Calculated properties

formula  system  theory  remark  result
two-atom system of uncharged Se and Re in free space  most stable electronic state found within the spin-unrestricted approach  scalar-relativistic r2SCAN  -  number of excess majority-spin electrons at a distance of 0.8 Å 1; number of excess majority-spin electrons at a distance of 0.9 Å 1; number of excess majority-spin electrons at a distance of 1 Å 1; number of excess majority-spin electrons at a distance of 1.1 Å 1; number of excess majority-spin electrons at a distance of 1.2 Å 1; number of excess majority-spin electrons at a distance of 1.3 Å 1
two-atom system of uncharged Nb and Ir in free space  most stable electronic state found within the spin-unrestricted approach  scalar-relativistic r2SCAN  spin-contaminated, so the true ground state's may differ  number of excess majority-spin electrons at a distance of 0.35 Å 0.00; number of excess majority-spin electrons at a distance of 0.4 Å 0.00; number of excess majority-spin electrons at a distance of 1.2 Å 0.00
an isolated pair of neutral Nb and I atoms  lowest electronic state found, spin-unrestricted  scalar-relativistic MP2  unlike r2SCAN's  number of excess majority-spin electrons at a distance of 0.6 Å 2; number of excess majority-spin electrons at a distance of 1 Å 0.00; number of excess majority-spin electrons at a distance of 1.1 Å 0.00; number of excess majority-spin electrons at a distance of 1.5 Å 2; number of excess majority-spin electrons at a distance of 1.6 Å 2; number of excess majority-spin electrons at a distance of 1.8 Å 2
an isolated pair of neutral Mg and Rh atoms  lowest electronic state found, spin-unrestricted  scalar-relativistic r2SCAN  -  number of excess majority-spin electrons at a distance of 2 Å 1
two-atom system of uncharged N and Hg in free space  most stable electronic state found within the spin-unrestricted approach  scalar-relativistic LDA  unlike r2SCAN's  number of excess majority-spin electrons at a distance of 1.8 Å 1
two-atom system of uncharged V and Ba in free space  most stable electronic state found within the spin-unrestricted approach  scalar-relativistic r2SCAN  -  number of excess majority-spin electrons at a distance of 0.3 Å 1; number of excess majority-spin electrons at a distance of 0.35 Å 1; number of excess majority-spin electrons at a distance of 0.4 Å 5; number of excess majority-spin electrons at a distance of 0.45 Å 1; number of excess majority-spin electrons at a distance of 0.5 Å 1; number of excess majority-spin electrons at a distance of 0.6 Å 1
two-atom system of uncharged Co and Au in free space  most stable electronic state found within the spin-unrestricted approach  scalar-relativistic r2SCAN  -  number of excess majority-spin electrons at a distance of 1.8 Å 2; number of excess majority-spin electrons at a distance of 2 Å 2; number of excess majority-spin electrons at a distance of 2.2 Å 2
two-atom system of uncharged Kr and Pd in free space  most stable electronic state found within the spin-unrestricted approach  scalar-relativistic r2SCAN  -  number of excess majority-spin electrons at a distance of 0.9 Å 0.00; number of excess majority-spin electrons at a distance of 1 Å 0.00; number of excess majority-spin electrons at a distance of 1.1 Å 0.00; number of excess majority-spin electrons at a distance of 1.2 Å 0.00; number of excess majority-spin electrons at a distance of 1.3 Å 0.00; number of excess majority-spin electrons at a distance of 1.4 Å 0.00
two-atom system of uncharged Rh and Te in free space  most stable electronic state found within the spin-unrestricted approach  scalar-relativistic LDA  unlike r2SCAN's  number of excess majority-spin electrons at a distance of 0.5 Å 3
two-atom system of uncharged S and Zr in free space  most stable electronic state found within the spin-unrestricted approach  scalar-relativistic ωB97M-V  unlike r2SCAN's  number of excess majority-spin electrons at a distance of 1.1 Å 2; number of excess majority-spin electrons at a distance of 1.2 Å 2; number of excess majority-spin electrons at a distance of 1.3 Å 2; number of excess majority-spin electrons at a distance of 1.4 Å 0.00; number of excess majority-spin electrons at a distance of 1.5 Å 0.00; number of excess majority-spin electrons at a distance of 1.6 Å 0.00
two-atom system of uncharged Ba and Ir in free space  most stable electronic state found within the spin-unrestricted approach  scalar-relativistic Hartree-Fock  unlike r2SCAN's  number of excess majority-spin electrons at a distance of 0.9 Å 3
two-atom system of uncharged Cu and Zr in free space  most stable electronic state found within the spin-unrestricted approach  scalar-relativistic r2SCAN  -  number of excess majority-spin electrons at a distance of 0.25 Å 1; number of excess majority-spin electrons at a distance of 0.3 Å 1; number of excess majority-spin electrons at a distance of 0.35 Å 1; number of excess majority-spin electrons at a distance of 0.4 Å 1; number of excess majority-spin electrons at a distance of 0.45 Å 1; number of excess majority-spin electrons at a distance of 0.5 Å 1
two-atom system of uncharged S and Cl in free space  most stable electronic state found within the spin-unrestricted approach  scalar-relativistic r2SCAN  -  number of excess majority-spin electrons at a distance of 0.45 Å 1; number of excess majority-spin electrons at a distance of 0.5 Å 1; number of excess majority-spin electrons at a distance of 0.6 Å 1; number of excess majority-spin electrons at a distance of 0.7 Å 3; number of excess majority-spin electrons at a distance of 0.8 Å 3; number of excess majority-spin electrons at a distance of 0.9 Å 1
two-atom system of uncharged Mn and Rh in free space  most stable electronic state found within the spin-unrestricted approach  scalar-relativistic r2SCAN  -  number of excess majority-spin electrons at a distance of 0.6 Å 2; number of excess majority-spin electrons at a distance of 0.7 Å 4; number of excess majority-spin electrons at a distance of 0.8 Å 4; number of excess majority-spin electrons at a distance of 0.9 Å 4; number of excess majority-spin electrons at a distance of 1 Å 2; number of excess majority-spin electrons at a distance of 1.1 Å 2
two-atom system of uncharged Be and Co in free space  most stable electronic state found within the spin-unrestricted approach  scalar-relativistic r2SCAN  -  number of excess majority-spin electrons at a distance of 0.35 Å 1; number of excess majority-spin electrons at a distance of 0.4 Å 1; number of excess majority-spin electrons at a distance of 0.45 Å 1; number of excess majority-spin electrons at a distance of 0.5 Å 1; number of excess majority-spin electrons at a distance of 0.6 Å 1; number of excess majority-spin electrons at a distance of 0.7 Å 1
two-atom system of uncharged Y and Ba in free space  most stable electronic state found within the spin-unrestricted approach  scalar-relativistic r2SCAN  -  number of excess majority-spin electrons at a distance of 0.8 Å 1; number of excess majority-spin electrons at a distance of 0.9 Å 3; number of excess majority-spin electrons at a distance of 1 Å 3; number of excess majority-spin electrons at a distance of 1.1 Å 3; number of excess majority-spin electrons at a distance of 1.2 Å 1; number of excess majority-spin electrons at a distance of 1.3 Å 5
two-atom system of uncharged Li and Xe in free space  most stable electronic state found within the spin-unrestricted approach  scalar-relativistic r2SCAN  -  number of excess majority-spin electrons at a distance of 0.1 Å 3; number of excess majority-spin electrons at a distance of 0.125 Å 1; number of excess majority-spin electrons at a distance of 0.15 Å 1; number of excess majority-spin electrons at a distance of 0.2 Å 1; number of excess majority-spin electrons at a distance of 0.25 Å 1; number of excess majority-spin electrons at a distance of 0.3 Å 1
two-atom system of uncharged Ne and Ru in free space  most stable electronic state found within the spin-unrestricted approach  scalar-relativistic Hartree-Fock  unlike r2SCAN's  number of excess majority-spin electrons at a distance of 0.2 Å 4; number of excess majority-spin electrons at a distance of 0.25 Å 4; number of excess majority-spin electrons at a distance of 1.6 Å 4
two-atom system of uncharged Ge and Sn in free space  most stable electronic state found within the spin-unrestricted approach  scalar-relativistic r2SCAN  -  number of excess majority-spin electrons at a distance of 0.9 Å 0.00; number of excess majority-spin electrons at a distance of 1 Å 0.00; number of excess majority-spin electrons at a distance of 1.1 Å 0.00; number of excess majority-spin electrons at a distance of 1.2 Å 0.00; number of excess majority-spin electrons at a distance of 1.3 Å 0.00; number of excess majority-spin electrons at a distance of 1.4 Å 0.00
free pair of neutral cadmium atoms  most stable electronic state found within the spin-unrestricted approach  scalar-relativistic r2SCAN  spin-contaminated, so the true ground state's may differ  number of excess majority-spin electrons at a distance of 0.6 Å 0.00
two-atom system of uncharged Cr and Au in free space  most stable electronic state found within the spin-unrestricted approach  scalar-relativistic r2SCAN  -  number of excess majority-spin electrons at a distance of 0.3 Å 1; number of excess majority-spin electrons at a distance of 0.35 Å 1; number of excess majority-spin electrons at a distance of 0.4 Å 3; number of excess majority-spin electrons at a distance of 0.45 Å 3; number of excess majority-spin electrons at a distance of 0.5 Å 3; number of excess majority-spin electrons at a distance of 0.6 Å 3
two-atom system of uncharged F and Ta in free space  most stable electronic state found within the spin-unrestricted approach  scalar-relativistic r2SCAN  spin-contaminated, so the true ground state's may differ  number of excess majority-spin electrons at a distance of 1.5 Å 0.00
two-atom system of uncharged Hf and Pt in free space  most stable electronic state found within the spin-unrestricted approach  scalar-relativistic LDA  unlike r2SCAN's  number of excess majority-spin electrons at a distance of 0.45 Å 0.00; number of excess majority-spin electrons at a distance of 1.4 Å 0.00
two-atom system of uncharged V and In in free space  most stable electronic state found within the spin-unrestricted approach  scalar-relativistic MP2  unlike r2SCAN's  number of excess majority-spin electrons at a distance of 0.45 Å 0.00; number of excess majority-spin electrons at a distance of 1.1 Å 2; number of excess majority-spin electrons at a distance of 1.3 Å 0.00; number of excess majority-spin electrons at a distance of 1.4 Å 0.00; number of excess majority-spin electrons at a distance of 1.5 Å 6; number of excess majority-spin electrons at a distance of 2.4 Å 4
two-atom system of uncharged F and Cl in free space  most stable electronic state found within the spin-unrestricted approach  scalar-relativistic r2SCAN  -  number of excess majority-spin electrons at a distance of 0.35 Å 2; number of excess majority-spin electrons at a distance of 0.5 Å 0.00; number of excess majority-spin electrons at a distance of 0.6 Å 0.00; number of excess majority-spin electrons at a distance of 0.7 Å 0.00; number of excess majority-spin electrons at a distance of 0.8 Å 0.00; number of excess majority-spin electrons at a distance of 0.9 Å 0.00
two-atom system of uncharged Tc and I in free space  most stable electronic state found within the spin-unrestricted approach  scalar-relativistic r2SCAN  -  number of excess majority-spin electrons at a distance of 1.4 Å 0.00; number of excess majority-spin electrons at a distance of 1.5 Å 2; number of excess majority-spin electrons at a distance of 1.6 Å 2; number of excess majority-spin electrons at a distance of 1.8 Å 4; number of excess majority-spin electrons at a distance of 2 Å 4; number of excess majority-spin electrons at a distance of 2.2 Å 4
two-atom system of uncharged Xe and Cs in free space  most stable electronic state found within the spin-unrestricted approach  scalar-relativistic ωB97M-V  unlike r2SCAN's  number of excess majority-spin electrons at a distance of 0.8 Å 3; number of excess majority-spin electrons at a distance of 1.1 Å 1; number of excess majority-spin electrons at a distance of 1.3 Å 1; number of excess majority-spin electrons at a distance of 1.6 Å 1
two-atom system of uncharged Sc and In in free space  most stable electronic state found within the spin-unrestricted approach  scalar-relativistic CCSD(T)  unlike r2SCAN's  number of excess majority-spin electrons at a distance of 0.35 Å 0.00; number of excess majority-spin electrons at a distance of 1.5 Å 0.00; number of excess majority-spin electrons at a distance of 1.6 Å 0.00; number of excess majority-spin electrons at a distance of 2.2 Å 2
two-atom system of uncharged Mn and Pt in free space  most stable electronic state found within the spin-unrestricted approach  scalar-relativistic LDA  unlike r2SCAN's  number of excess majority-spin electrons at a distance of 1.1 Å 1; number of excess majority-spin electrons at a distance of 1.4 Å 1
two-atom system of uncharged S and Nb in free space  most stable electronic state found within the spin-unrestricted approach  scalar-relativistic Hartree-Fock  unlike r2SCAN's  number of excess majority-spin electrons at a distance of 0.2 Å 3; number of excess majority-spin electrons at a distance of 1 Å 5; number of excess majority-spin electrons at a distance of 1.1 Å 5; number of excess majority-spin electrons at a distance of 1.2 Å 5
an isolated pair of neutral N and W atoms  lowest electronic state found, spin-unrestricted  scalar-relativistic Hartree-Fock  unlike r2SCAN's  number of excess majority-spin electrons at a distance of 0.8 Å 3
two-atom system of uncharged Pt and Au in free space  most stable electronic state found within the spin-unrestricted approach  scalar-relativistic r2SCAN  -  number of excess majority-spin electrons at a distance of 1.1 Å 1; number of excess majority-spin electrons at a distance of 1.2 Å 3; number of excess majority-spin electrons at a distance of 1.4 Å 1; number of excess majority-spin electrons at a distance of 1.5 Å 1; number of excess majority-spin electrons at a distance of 1.6 Å 1; number of excess majority-spin electrons at a distance of 1.8 Å 1